Computed values

[r2SCAN meta-GGA] YAM (Y4Al2O9): elastic stiffness constant C44 = 72.4 GPa, elastic stiffness constant C55 = 73.1 GPa, elastic stiffness constant C66 = 81.5 GPa, elastic stiffness constant C15 = 10.7 GPa, elastic stiffness constant C25 = -0.7 GPa, elastic stiffness constant C35 = 5.1 GPa
[r2SCAN meta-GGA] ZrGa2 (Cmmm, #65): elastic stiffness constant C44 = 67.0 GPa, elastic stiffness constant C55 = 90.8 GPa, elastic stiffness constant C66 = 73.7 GPa
[r2SCAN+U] CaFeGaO4 (Cmcm, #63): elastic stiffness constant C11 = 192 GPa, elastic stiffness constant C12 = 46.7 GPa, elastic stiffness constant C13 = 61.8 GPa, elastic stiffness constant C22 = 237 GPa, elastic stiffness constant C23 = 101 GPa, elastic stiffness constant C33 = 261 GPa
[r2SCAN meta-GGA] CoNiGe2 (Pmc21, #26): elastic stiffness constant C11 = 195 GPa, elastic stiffness constant C12 = 106 GPa, elastic stiffness constant C13 = 135 GPa, elastic stiffness constant C22 = 219 GPa, elastic stiffness constant C23 = 105 GPa, elastic stiffness constant C33 = 243 GPa
[r2SCAN+rVV10] ScOBr (Pmmn, #59): elastic stiffness constant C11 = 147 GPa, elastic stiffness constant C12 = 41.6 GPa, elastic stiffness constant C13 = 12.2 GPa, elastic stiffness constant C22 = 134 GPa, elastic stiffness constant C23 = 13.4 GPa, elastic stiffness constant C33 = 32.8 GPa
[r2SCAN meta-GGA] ordered CrAs0.5P0.5 (Pmmn, #59): elastic stiffness constant C44 = 104 GPa, elastic stiffness constant C55 = 48.6 GPa, elastic stiffness constant C66 = 109 GPa
[r2SCAN meta-GGA] CaAl11 (I41/amd, #141): elastic stiffness constant C11 = 105 GPa, elastic stiffness constant C12 = 69.2 GPa, elastic stiffness constant C13 = 55.2 GPa, elastic stiffness constant C33 = 106 GPa, elastic stiffness constant C44 = 23.0 GPa, elastic stiffness constant C66 = 23.2 GPa
[r2SCAN meta-GGA] Zr2CuGe2 (C2/m): elastic stiffness constant C44 = 106 GPa, elastic stiffness constant C55 = 71.9 GPa, elastic stiffness constant C66 = 90.3 GPa, elastic stiffness constant C15 = -1.0 GPa, elastic stiffness constant C25 = 2.4 GPa, elastic stiffness constant C35 = 0.7 GPa